Relaxed structures from a DFT study of interstitial H near the interface of HfO2/SiO2 on Si0.75Ge0.25(001) strained to Si

They can include metastable forms and reference structures, such as a clean host or a free molecule. Learned potentials proposed many of the starting structures, and made any amorphous part.

A periodic cell (Ge22H5Hf33O130Si100, net moment 1 μB), relaxed in HSE06:
290
Lattice="10.8885 0 0 0 10.8885 0 1.0626 -0.3853 38.1647" pbc="T T T"
O 2.79 2.799 0.1
O 8.254 8.178 0.138
Si 4.003 3.884 0.229
Si 9.432 9.295 0.199
Si 1.553 1.771 0.337
Si 1.947 7.089 0.295
Si 4 9.424 0.26
Si 7.158 7.013 0.395
Si 7.453 1.831 0.497
Si 9.08 3.599 0.487
Ge 2.776 0.086 1.544
Si 0.189 8.164 1.496
Si 8.468 0.081 1.627
Si 5.624 2.802 1.611
Si 3.023 5.54 1.63
Ge 5.521 8.211 1.6
Ge 8.248 5.422 1.731
Ge 10.896 2.785 1.751
Si 4.234 1.412 2.929
Ge 6.945 9.655 2.932
Ge 1.491 4.255 2.97
Si 9.746 6.828 2.95
Si 1.454 9.557 2.96
Si 6.852 4.13 3.126
Si 4.276 6.846 3.097
Si 9.705 1.33 3.165
Si 5.548 0.076 4.348
Ge 2.859 2.778 4.326
Si 2.846 8.238 4.348
Ge 8.322 8.205 4.306
Si 8.282 2.753 4.407
Si 0.136 5.545 4.412
Si 0.194 -0.007 4.454
Si 5.585 5.515 4.498
Si 6.902 1.407 5.719
Si 4.18 4.148 5.749
Si 1.493 6.896 5.724
Si 4.214 9.594 5.739
Si 9.651 9.564 5.732
Si 1.517 1.418 5.776
Si 9.665 4.142 5.752
Si 6.97 6.888 5.793
Si 2.892 0.092 7.126
Ge 8.28 0.052 7.104
Ge 5.529 2.754 7.098
Si 11.026 2.783 7.13
Ge 2.828 5.521 7.125
Si 8.337 5.531 7.125
Si 5.579 8.245 7.135
Ge 10.968 8.184 7.114
Si 9.65 1.435 8.487
Si 1.464 4.156 8.523
Ge 6.908 4.183 8.464
Si 4.227 6.87 8.499
Ge 1.451 9.627 8.459
Si 6.925 9.592 8.527
Si 4.209 1.422 8.551
Si 9.644 6.843 8.568
Si 5.608 0.089 9.895
Si 10.95 0.061 9.852
Si 2.867 2.844 9.87
Ge 8.273 2.797 9.883
Si 5.541 5.505 9.879
Si 11.015 5.496 9.925
Ge 2.816 8.22 9.857
Si 8.275 8.233 9.896
Si 1.456 1.45 11.087
Si 6.9 6.848 11.208
Si 4.215 9.606 11.156
Si 6.913 1.461 11.322
Si 4.224 4.175 11.321
Si 9.619 4.173 11.263
Si 1.466 6.867 11.3
Si 9.618 9.603 11.285
Ge 2.863 0.149 12.443
Ge 10.963 2.695 12.523
Ge 5.458 8.158 12.548
Si 8.267 0.094 12.66
Si 5.583 2.823 12.742
Ge 8.257 5.549 12.669
Si 2.881 5.58 12.672
Si 10.997 8.25 12.65
Si 1.561 9.651 13.836
Ge 1.465 4.126 13.867
Ge 6.721 9.669 13.896
Si 9.679 1.345 14.048
Si 4.179 1.395 13.993
Si 9.634 6.946 14.066
Si 6.928 4.191 14.157
Si 4.149 6.939 14.156
Si 2.557 2.538 15.195
Si 10.814 5.284 15.193
Si 0.473 0.207 15.294
Si 8.643 3.011 15.302
Si 3.187 8.818 15.285
Si 4.956 10.473 15.271
Si 5.841 5.908 15.43
O 1.471 1.431 15.719
O 6.91 7.106 15.742
O 9.72 4.172 15.758
Si 8.342 7.884 15.822
H 8.197 9.358 15.796
H 0.683 5.875 16.316
O 3.115 3.255 16.54
H 5.38 -0.046 16.652
O 8.192 2.203 16.651
O 11.158 10.258 16.702
O 2.443 8.683 16.771
O 5.267 5.471 16.894
O 8.899 7.63 17.324
Si 1.263 9.376 17.662
Si 2.728 3.3 18.106
O 6.614 3.584 18.1
Si 7.955 2.684 18.177
O 1.206 3.849 18.283
Si 5.434 4.668 18.276
O 10.327 5.796 18.365
O 11.247 8.254 18.388
Si 9.926 7.338 18.511
O 2.837 1.828 18.739
O 9.358 3.37 18.656
O 3.956 4.165 18.735
O 1.964 10.26 18.82
Si 10.668 4.325 18.913
O 7.53 1.463 19.127
O 5.999 5.58 19.489
Si 2.147 0.729 19.684
O 9.144 7.611 19.922
O 0.669 1.298 20.082
O 6.785 10.016 20.155
Si 7.632 0.503 20.416
O 10.85 4.487 20.494
O 9.235 0.239 20.594
O 3.006 0.515 21.028
Si 6.436 5.154 20.992
Si 10.49 1.003 21.236
O 7.883 4.502 21.257
Si 9.266 7.916 21.499
Hf 6.07 8.746 21.471
O 5.326 4.127 21.612
O 6.434 6.611 21.718
O 7.164 1.15 21.812
O 3.289 5.718 21.852
O 10.381 8.928 21.875
O 10.072 2.341 22.123
Hf 9.749 4.389 22.054
O 4.223 8.178 22.058
O 2.901 3.101 22.331
O 9.4 6.511 22.348
O 1.617 7.685 22.317
O 7.9 8.487 22.267
Si 3.929 4.326 22.368
O 11.17 0.249 22.5
Si 3.072 7.153 22.547
O 5.497 10.196 22.75
Hf 3.175 1.003 22.938
Hf 0.774 9.206 23.331
O 11.316 4.757 23.356
Hf 7.609 6.58 23.547
O 2.676 9.92 23.459
Hf 6.635 0.801 23.696
O 4.936 1.876 23.735
O 1.644 1.791 23.917
O 3.881 4.546 24.026
O 6.503 4.949 24.017
Hf 10.492 1.499 24.135
O 8.454 1.931 24.203
O 8.889 4.805 24.165
O 3.393 7.166 24.221
O 5.92 7.554 24.258
Hf 4.502 9.149 24.307
Hf 1.887 3.795 24.373
O 11.514 7.787 24.843
Hf 10.461 5.999 24.915
O 10.69 10.563 24.908
O 8.767 7.402 24.985
O 6.26 10.116 25.073
Hf 7.533 3.554 25.213
Hf 5.072 5.863 25.179
O 3.749 0.295 25.257
O 11.044 3.015 25.445
O 1.41 5.444 25.649
O 6.605 1.632 25.706
Hf 4.567 2.141 25.877
O 2.752 2.972 26.087
O 5.615 3.96 26.126
Hf 2.195 7.277 26.197
O 3.742 8.737 26.202
O 6.731 6.223 26.513
O 3.788 5.984 26.694
O 8.641 9.73 26.702
O 9.826 5.959 26.794
Hf 6.863 10.609 26.934
O 1.486 0.732 27.035
Hf 8.331 7.542 26.975
Hf 10.559 10.387 26.97
O 8.015 3.714 27.105
O 1.314 9.082 27.053
Hf 3.051 10.434 27.088
O 9.954 1.413 27.222
Hf 0.966 2.669 27.346
O 4.718 0.872 27.531
O 6.528 8.791 27.739
Hf 6.539 4.882 28.085
O 10.005 7.9 28.202
O 1.978 6.868 28.25
O 7.286 1.101 28.366
O 10.414 3.871 28.382
O 2.263 3.75 28.504
Hf 8.902 2.456 28.562
O 4.929 3.659 28.663
Hf 3.411 5.427 28.678
O 8.056 6.137 28.728
Hf 9.987 5.815 28.926
O 5.245 6.367 29.029
O 10.648 10.292 29.045
O 2.798 9.683 29.052
Hf 0.862 8.472 29.154
Hf 5.614 1.848 29.378
O 0.938 1.828 29.531
O 7.319 3.422 29.587
Hf 5.78 8.308 29.564
O 5.424 10.459 29.831
O 3.747 1.48 30.074
O 11.093 6.899 30.288
Hf 2.367 2.934 30.382
O 9.29 1.837 30.453
O 7.395 8.192 30.539
O 2.907 5.073 30.556
Hf 3.628 10.341 30.7
Hf 10.908 0.447 30.761
O 9.554 4.621 30.915
O 4.425 8.455 31.071
O 0.917 9.324 31.06
O 5.863 2.467 31.419
Hf 7.941 3.207 31.574
O 1.958 0.817 31.771
O 1.067 3.654 31.835
Si 10.589 4.466 32.133
Si 7.724 8.373 32.107
O 3.51 3.352 32.237
O 7.074 4.892 32.24
Hf 11.169 7.831 32.31
O 2.403 7.184 32.431
O 9.179 7.803 32.363
O 9.888 0.061 32.453
O 7.478 9.913 32.498
Hf 2.522 5.157 32.63
Si 4.835 2.57 32.682
O 7.819 1.669 32.801
O 11.247 5.778 32.788
O 6.51 7.556 32.911
O 3.224 9.813 32.875
Si 8.419 0.212 33.099
O 4.26 1.09 33.054
O 4.731 5.922 33.106
Hf 4.062 7.924 33.13
Si 2.752 0.446 33.162
O 9.761 3.561 33.231
Si 6.379 5.908 33.246
O 5.426 3.296 34.015
O 11.184 8.7 34.093
O 1.915 0.761 34.467
O 2.437 5.18 34.59
O 8.257 0.042 34.722
O 7.183 5.815 34.658
Si 9.968 3.411 34.892
O 3.42 7.585 34.984
O 11.494 2.863 35.226
O 8.778 2.481 35.421
O 9.62 4.888 35.43
O 9.256 7.442 35.399
O 3.471 2.512 35.488
Si 5.094 2.774 35.538
Si 10.746 8.123 35.523
Si 1.939 1.938 35.59
Si 8.479 6.041 35.617
Si 2.433 6.434 35.604
Si 7.787 1.222 35.716
O 6.177 1.548 35.663
O 11.818 6.972 35.883
O 5.416 3.769 36.788
O 10.787 9.199 36.769
O 1.835 1.251 37.048
O 2.82 5.865 37.078
O 7.849 5.985 37.109
O 8.084 0.775 37.227
H 5.705 9.615 37.215
H 10.636 3.644 37.332
O 3.932 7.957 37.965

A periodic cell (Ge22H5Hf33O130Si100, net moment 1 μB), relaxed in HSE06:
290
Lattice="10.8885 0 0 0 10.8885 0 1.0626 -0.3853 38.1647" pbc="T T T"
O 2.841 2.758 0.101
O 8.311 8.132 0.149
Si 4.045 3.852 0.234
Si 9.476 9.264 0.21
Si 1.596 1.739 0.338
Si 2 7.06 0.297
Si 4.066 9.387 0.281
Si 7.204 6.98 0.409
Si 7.496 1.795 0.502
Si 9.131 3.558 0.499
Ge 2.826 0.05 1.548
Si 0.245 8.133 1.502
Si 8.513 0.044 1.639
Si 5.672 2.769 1.617
Si 3.068 5.504 1.637
Ge 5.582 8.177 1.632
Ge 8.299 5.383 1.738
Ge 0.061 2.747 1.768
Si 4.291 1.37 2.938
Ge 1.551 4.211 2.991
Si 9.809 6.784 2.955
Si 1.514 9.517 2.971
Ge 7.014 9.611 2.968
Si 6.908 4.087 3.136
Si 4.331 6.8 3.111
Si 9.761 1.286 3.177
Ge 2.925 2.733 4.346
Ge 8.401 8.152 4.335
Si 5.606 0.038 4.367
Si 8.339 2.709 4.42
Si 0.194 5.505 4.428
Si 2.906 8.196 4.363
Si 5.645 5.468 4.512
Si 0.254 10.837 4.467
Si 6.966 1.365 5.741
Si 1.557 6.853 5.742
Si 1.584 1.365 5.792
Si 4.249 4.1 5.774
Si 9.726 4.094 5.768
Si 7.042 6.826 5.811
Si 4.279 9.547 5.757
Si 9.734 9.512 5.762
Ge 8.344 -0.004 7.115
Si 0.201 2.73 7.139
Ge 5.601 2.712 7.133
Ge 2.894 5.479 7.141
Si 5.657 8.194 7.14
Si 2.962 0.043 7.152
Si 8.404 5.468 7.161
Ge 11.062 8.146 7.161
Si 9.725 1.367 8.493
Si 1.531 4.101 8.527
Ge 6.987 4.114 8.528
Si 4.315 6.819 8.505
Si 6.998 9.533 8.544
Ge 1.564 9.572 8.528
Si 4.283 1.367 8.579
Si 9.716 6.796 8.587
Si 5.683 0.02 9.921
Si 11.02 0.011 9.882
Ge 8.348 2.683 9.926
Si 2.933 2.794 9.883
Si 11.09 5.442 9.93
Si 5.609 5.47 9.913
Ge 2.975 8.176 9.918
Si 8.349 8.183 9.923
Si 1.528 1.404 11.108
Si 6.959 6.826 11.249
Si 4.292 4.119 11.333
Si 9.691 4.102 11.252
Si 1.583 6.801 11.278
Si 9.693 9.546 11.319
Si 4.367 9.556 11.278
Si 6.995 1.325 11.387
Ge 2.926 0.101 12.474
Ge 11.041 2.667 12.539
Ge 8.303 5.467 12.64
Si 11.111 8.174 12.607
Si 5.643 2.731 12.72
Si 2.968 5.54 12.693
Ge 5.674 8.174 12.74
Si 8.347 -0.035 12.792
Si 1.621 9.586 13.849
Ge 1.509 4.122 13.883
Si 9.715 6.87 13.934
Si 4.234 1.365 14.017
Si 9.756 1.323 14.062
Si 6.964 4.095 14.116
Si 4.231 6.907 14.188
Ge 7.02 9.513 14.327
Si 2.596 2.526 15.212
Si 10.823 5.284 15.208
Si 0.531 0.169 15.283
Si 8.681 2.979 15.297
Si 3.245 8.782 15.323
Si 5.013 10.462 15.325
Si 5.839 5.726 15.435
O 1.547 1.378 15.705
O 9.756 4.141 15.757
O 7.118 6.67 15.838
H 0.698 5.882 16.32
Si 7.527 8.167 16.326
O 8.154 2.213 16.642
O 3.05 3.29 16.568
H 5.256 0.013 16.729
O 11.191 10.251 16.698
O 2.473 8.662 16.8
O 5.14 5.369 16.866
O 8.896 8.057 17.201
H 6.492 8.676 17.264
Si 1.279 9.367 17.664
Si 2.59 3.373 18.113
O 6.472 3.515 18.096
Si 7.87 2.702 18.156
O 1.074 3.977 18.232
O 10.059 5.908 18.207
Si 5.32 4.629 18.281
Si 9.813 7.491 18.41
O 11.233 8.255 18.375
O 9.234 3.463 18.632
O 2.672 1.9 18.74
O 3.827 4.206 18.78
Si 10.512 4.474 18.821
O 1.966 10.264 18.823
O 7.506 1.464 19.105
O 5.947 5.562 19.451
Si 2.064 0.749 19.675
O 9.048 7.728 19.844
O 0.561 1.253 20.051
O 6.684 10.057 20.144
Si 7.545 0.533 20.413
O 10.724 4.68 20.396
O 9.134 0.237 20.637
O 2.929 0.571 21.02
Si 6.383 5.178 20.967
Si 10.402 1.015 21.229
O 7.824 4.526 21.25
Si 9.203 7.973 21.436
Hf 6.003 8.781 21.465
O 5.274 4.158 21.598
O 6.38 6.646 21.672
O 7.065 1.207 21.791
O 3.242 5.754 21.84
O 10.347 8.945 21.83
Hf 9.709 4.443 22.004
O 10.036 2.395 22.075
O 4.159 8.217 22.05
O 7.847 8.538 22.233
O 2.851 3.141 22.332
O 9.326 6.556 22.271
O 1.561 7.707 22.321
Si 3.883 4.364 22.359
O 11.076 0.275 22.504
Si 3.018 7.185 22.543
O 5.425 10.242 22.742
Hf 3.133 1.031 22.93
O 11.275 4.791 23.323
Hf 0.713 9.233 23.317
Hf 7.571 6.617 23.507
O 2.612 9.955 23.451
Hf 6.581 0.837 23.684
O 4.888 1.919 23.736
O 1.594 1.815 23.896
O 3.839 4.59 24.015
O 6.465 4.99 23.997
Hf 10.443 1.535 24.122
O 8.851 4.846 24.124
O 8.409 1.967 24.171
O 3.349 7.203 24.215
O 5.878 7.591 24.223
Hf 1.845 3.823 24.349
Hf 4.45 9.186 24.299
O 11.464 7.819 24.836
Hf 10.423 6.024 24.897
O 10.647 10.602 24.904
O 8.725 7.426 24.957
O 6.226 10.143 25.058
O 3.718 0.316 25.246
Hf 7.497 3.591 25.188
Hf 5.038 5.901 25.163
O 11.006 3.051 25.43
O 1.374 5.474 25.625
O 6.572 1.664 25.689
Hf 4.534 2.172 25.873
O 2.715 2.998 26.063
O 5.582 3.992 26.105
Hf 2.157 7.303 26.183
O 3.71 8.761 26.197
O 6.698 6.252 26.498
O 3.752 6.01 26.679
O 8.613 9.752 26.689
O 9.789 5.983 26.775
Hf 6.831 -0.258 26.919
O 1.461 0.758 27.027
Hf 8.302 7.565 26.954
O 1.284 9.107 27.044
Hf 10.53 10.414 26.96
O 7.985 3.738 27.081
Hf 3.023 10.456 27.085
O 9.931 1.441 27.211
Hf 0.939 2.696 27.33
O 4.694 0.889 27.519
O 6.506 8.811 27.727
Hf 6.511 4.903 28.067
O 1.944 6.886 28.237
O 9.976 7.918 28.191
O 7.263 1.125 28.347
O 10.388 3.898 28.368
Hf 8.875 2.482 28.548
O 2.242 3.77 28.489
O 4.908 3.67 28.643
Hf 3.381 5.452 28.663
O 8.026 6.158 28.714
Hf 9.959 5.841 28.914
O 5.218 6.384 29.013
O 2.773 9.7 29.046
O 10.623 10.312 29.037
Hf 0.833 8.493 29.145
Hf 5.596 1.867 29.367
O 0.921 1.851 29.525
O 7.298 3.447 29.575
Hf 5.769 8.321 29.556
O 5.407 10.47 29.816
O 3.732 1.493 30.064
O 11.067 6.918 30.279
O 9.268 1.853 30.436
Hf 2.356 2.953 30.369
O 2.894 5.088 30.544
O 7.381 8.2 30.537
Hf 10.893 0.467 30.75
Hf 3.614 10.352 30.692
O 9.543 4.63 30.917
O 4.416 8.467 31.063
O 0.898 9.339 31.051
O 5.855 2.477 31.409
Hf 7.929 3.221 31.565
O 1.947 0.827 31.765
O 1.063 3.666 31.828
Si 10.583 4.475 32.131
Si 7.715 8.389 32.103
O 3.509 3.367 32.227
O 7.073 4.904 32.245
Hf 11.161 7.844 32.307
O 9.88 0.079 32.443
O 2.399 7.194 32.424
O 9.172 7.825 32.362
O 7.468 9.932 32.485
Hf 2.516 5.168 32.622
Si 4.83 2.579 32.676
O 7.813 1.686 32.798
O 11.242 5.79 32.779
O 6.508 7.571 32.916
O 3.215 9.821 32.865
O 4.252 1.099 33.04
Si 8.412 0.228 33.09
O 4.733 5.934 33.106
Hf 4.058 7.933 33.126
Si 2.744 0.454 33.154
O 9.771 3.565 33.236
Si 6.381 5.922 33.252
O 5.429 3.292 34.013
O 11.188 8.696 34.098
O 1.919 0.765 34.467
O 2.442 5.182 34.582
O 8.263 0.044 34.712
O 7.189 5.825 34.663
Si 9.982 3.409 34.895
O 3.421 7.59 34.98
O 11.508 2.863 35.235
O 8.795 2.475 35.426
O 9.628 4.884 35.436
O 9.266 7.439 35.408
O 3.485 2.51 35.493
Si 5.109 2.768 35.538
Si 10.759 8.115 35.529
Si 1.954 1.935 35.597
Si 8.488 6.038 35.624
Si 2.444 6.431 35.603
Si 7.804 1.217 35.72
O 6.194 1.543 35.665
O 11.829 6.962 35.886
O 5.44 3.757 36.793
O 10.811 9.186 36.78
O 1.864 1.239 37.054
O 2.847 5.857 37.071
O 7.867 5.973 37.12
O 8.112 0.758 37.226
H 5.781 9.575 37.241
H 10.685 3.604 37.343
O 4.01 7.911 37.977

A periodic cell (Ge22H5Hf33O130Si100, charge -1), relaxed in HSE06:
290
Lattice="10.8885 0 0 0 10.8885 0 1.0626 -0.3853 38.1647" pbc="T T T"
O 2.813 2.763 0.093
O 8.28 8.14 0.136
Si 4.018 3.855 0.242
Si 9.448 9.267 0.215
Si 1.571 1.743 0.345
Si 1.967 7.063 0.305
Si 4.028 9.392 0.284
Si 7.175 6.986 0.412
Si 7.466 1.799 0.51
Si 9.098 3.563 0.503
Si 0.21 8.135 1.509
Si 8.481 0.047 1.643
Ge 2.794 0.054 1.556
Si 5.641 2.771 1.624
Si 3.037 5.508 1.642
Ge 5.547 8.181 1.628
Ge 8.266 5.389 1.741
Ge 10.918 2.752 1.767
Si 4.256 1.376 2.946
Ge 1.516 4.217 2.993
Si 9.771 6.79 2.963
Si 1.478 9.522 2.978
Ge 6.975 9.616 2.966
Si 6.875 4.094 3.141
Si 4.297 6.807 3.113
Si 9.727 1.292 3.179
Ge 8.356 8.159 4.336
Si 5.57 0.042 4.372
Ge 2.887 2.739 4.35
Si 8.305 2.715 4.424
Si 0.159 5.508 4.432
Si 2.871 8.201 4.368
Si 0.215 -0.046 4.472
Si 5.609 5.476 4.515
Si 6.929 1.371 5.744
Si 1.519 6.857 5.746
Si 1.543 1.373 5.797
Si 4.21 4.109 5.773
Si 9.691 4.099 5.774
Si 7 6.838 5.818
Si 9.686 9.52 5.762
Si 4.24 9.553 5.763
Ge 8.303 0.003 7.124
Ge 5.561 2.72 7.13
Si 11.052 2.736 7.15
Ge 2.856 5.482 7.146
Si 2.918 0.05 7.154
Si 8.366 5.48 7.159
Ge 11.01 8.148 7.152
Si 5.612 8.202 7.154
Si 9.684 1.373 8.504
Si 1.495 4.108 8.539
Ge 6.947 4.129 8.516
Si 4.266 6.825 8.519
Ge 1.501 9.579 8.512
Si 4.24 1.379 8.576
Si 9.675 6.802 8.594
Si 6.953 9.545 8.556
Si 5.632 0.043 9.925
Si 10.973 0.006 9.89
Ge 8.305 2.706 9.917
Si 2.896 2.799 9.895
Si 5.577 5.475 9.914
Si 11.053 5.45 9.939
Ge 2.892 8.181 9.904
Si 8.306 8.189 9.929
Si 1.485 1.401 11.112
Si 4.279 9.566 11.235
Si 4.261 4.129 11.341
Si 9.651 4.111 11.255
Si 1.521 6.82 11.308
Si 6.918 6.832 11.256
Si 9.637 9.555 11.336
Si 6.953 1.366 11.378
Ge 2.876 0.097 12.486
Ge 10.989 2.654 12.536
Ge 8.29 5.479 12.644
Si 5.617 2.762 12.75
Si 2.943 5.555 12.692
Ge 5.576 8.201 12.672
Si 11.035 8.173 12.653
Si 8.254 -0.024 12.769
Ge 1.505 4.097 13.847
Si 1.561 9.59 13.873
Si 4.221 1.343 14.02
Si 9.65 6.868 14.028
Si 9.699 1.3 14.053
Si 6.95 4.149 14.143
Si 4.214 6.92 14.182
Ge 6.928 9.477 14.248
Si 2.587 2.515 15.174
Si 10.841 5.241 15.167
Si 0.477 0.177 15.311
Si 8.667 2.982 15.283
Si 3.208 8.782 15.316
Si 4.995 10.424 15.309
Si 5.935 5.895 15.44
H 9.357 9.282 15.486
Si 8.401 8.075 15.615
O 1.501 1.409 15.67
O 9.772 4.11 15.754
O 7.114 6.928 15.787
H 0.716 5.839 16.284
O 3.07 3.277 16.53
O 8.16 2.217 16.643
H 5.256 -0.039 16.716
O 2.455 8.662 16.809
O 11.235 10.346 16.787
O 5.244 5.462 16.868
O 8.799 7.921 17.261
Si 1.283 9.377 17.691
Si 2.648 3.358 18.079
O 6.534 3.563 18.114
Si 7.908 2.714 18.152
O 1.131 3.948 18.247
O 10.147 5.89 18.243
Si 5.375 4.676 18.253
Si 9.806 7.467 18.398
O 11.213 8.276 18.388
O 9.287 3.442 18.642
O 2.738 1.886 18.725
O 3.884 4.21 18.725
Si 10.572 4.449 18.822
O 2.004 10.236 18.874
O 7.525 1.489 19.119
O 5.952 5.585 19.474
Si 2.114 0.75 19.665
O 9.078 7.686 19.873
O 0.619 1.278 20.057
O 6.73 10.06 20.15
Si 7.588 0.54 20.406
O 10.77 4.635 20.412
O 9.179 0.249 20.628
O 2.979 0.589 21.021
Si 6.394 5.174 20.971
Si 10.449 1.022 21.219
O 7.84 4.533 21.268
Si 9.227 7.954 21.446
Hf 6.036 8.77 21.442
O 5.291 4.147 21.609
O 6.384 6.633 21.7
O 7.11 1.199 21.798
O 3.263 5.755 21.847
O 10.344 8.95 21.869
Hf 9.733 4.439 21.993
O 10.061 2.386 22.087
O 4.192 8.218 22.08
O 7.86 8.512 22.239
O 2.857 3.147 22.341
O 9.362 6.548 22.306
O 1.586 7.715 22.317
Si 3.899 4.362 22.363
O 11.129 0.28 22.495
Si 3.04 7.185 22.546
O 5.474 10.221 22.738
Hf 3.142 1.036 22.924
O 11.287 4.788 23.332
Hf 0.737 9.238 23.317
Hf 7.583 6.601 23.508
O 2.642 9.958 23.453
Hf 6.602 0.831 23.676
O 4.903 1.906 23.73
O 1.612 1.819 23.911
O 3.855 4.583 24.022
O 6.477 4.975 24.012
Hf 10.461 1.537 24.111
O 8.863 4.839 24.145
O 8.426 1.962 24.182
O 3.36 7.194 24.221
O 5.894 7.575 24.25
Hf 4.477 9.173 24.286
Hf 1.859 3.825 24.353
O 11.481 7.821 24.836
Hf 10.432 6.027 24.891
O 10.661 10.604 24.9
O 8.732 7.423 24.964
O 6.236 10.141 25.061
Hf 7.514 3.585 25.195
Hf 5.051 5.894 25.172
O 3.728 0.321 25.259
O 11.016 3.047 25.434
O 1.381 5.475 25.63
O 6.582 1.659 25.692
Hf 4.545 2.168 25.869
O 2.728 3 26.073
O 5.596 3.987 26.123
Hf 2.169 7.304 26.182
O 3.719 8.761 26.192
O 6.706 6.251 26.513
O 3.761 6.008 26.686
O 8.624 9.751 26.691
O 9.8 5.985 26.776
Hf 6.845 -0.255 26.916
O 1.47 0.757 27.032
Hf 8.311 7.561 26.954
O 1.293 9.107 27.046
Hf 10.542 10.415 26.955
O 7.995 3.736 27.093
Hf 3.036 10.456 27.08
O 9.939 1.439 27.218
Hf 0.947 2.695 27.327
O 4.702 0.896 27.527
O 6.509 8.819 27.732
Hf 6.518 4.9 28.074
O 1.952 6.888 28.241
O 9.984 7.918 28.194
O 7.269 1.124 28.353
O 10.396 3.895 28.372
O 2.244 3.771 28.494
Hf 8.883 2.481 28.553
O 4.91 3.677 28.66
Hf 3.388 5.451 28.667
O 8.037 6.153 28.721
Hf 9.969 5.84 28.911
O 5.223 6.388 29.021
O 2.783 9.699 29.049
O 10.63 10.312 29.037
Hf 0.84 8.493 29.146
Hf 5.599 1.865 29.37
O 0.923 1.85 29.531
O 7.302 3.441 29.582
Hf 5.767 8.326 29.556
O 5.41 10.478 29.828
O 3.732 1.495 30.068
O 11.073 6.917 30.281
O 9.272 1.852 30.442
Hf 2.357 2.955 30.371
O 2.892 5.092 30.548
O 7.379 8.203 30.537
Hf 3.614 10.356 30.696
Hf 10.894 0.466 30.751
O 9.543 4.629 30.919
O 4.417 8.471 31.068
O 0.9 9.339 31.054
O 5.853 2.478 31.415
Hf 7.929 3.22 31.569
O 1.946 0.826 31.768
O 1.061 3.666 31.832
Si 10.581 4.474 32.134
Si 7.713 8.387 32.103
O 3.506 3.368 32.229
O 7.068 4.904 32.243
Hf 11.159 7.844 32.308
O 9.879 0.075 32.445
O 2.395 7.196 32.426
O 9.17 7.82 32.358
O 7.468 9.929 32.489
Hf 2.513 5.169 32.625
Si 4.826 2.581 32.68
O 7.812 1.682 32.796
O 11.239 5.79 32.782
O 6.505 7.569 32.914
O 3.213 9.822 32.872
O 4.248 1.1 33.044
Si 8.411 0.225 33.094
O 4.728 5.934 33.104
Hf 4.053 7.934 33.13
Si 2.74 0.455 33.159
O 9.764 3.566 33.237
Si 6.375 5.92 33.251
O 5.42 3.296 34.017
O 11.175 8.7 34.097
O 1.909 0.765 34.467
O 2.438 5.184 34.583
O 8.255 0.045 34.715
O 7.18 5.823 34.662
Si 9.971 3.411 34.899
O 3.415 7.589 34.981
O 11.498 2.864 35.232
O 8.781 2.477 35.421
O 9.617 4.887 35.435
O 9.253 7.44 35.401
O 3.473 2.51 35.488
Si 5.096 2.77 35.544
Si 10.745 8.119 35.53
Si 1.942 1.935 35.6
Si 8.476 6.04 35.628
Si 2.434 6.432 35.606
Si 7.791 1.218 35.722
O 6.181 1.544 35.659
O 11.816 6.963 35.874
O 5.423 3.757 36.797
O 10.794 9.185 36.78
O 1.846 1.238 37.052
O 2.825 5.858 37.074
O 7.848 5.975 37.117
O 8.093 0.763 37.227
H 5.736 9.581 37.238
H 10.644 3.601 37.34
O 3.969 7.919 37.974
